Computed values

Within DFT (r2SCAN), TiMnRh2 in P4/mmm is found to have a K0 of 190 GPa.
Within DFT (r2SCAN), B6 Co1 Zr2 in Pbam is found to have a K0 of 236 GPa.
Within DFT (r2SCAN), Co3 Fe4 in I4/mmm is found to have a K0 of 198 GPa.
Y3GaSe6 in Cmc21 was studied in r2SCAN+rVV10, where its K0 equals 60 GPa.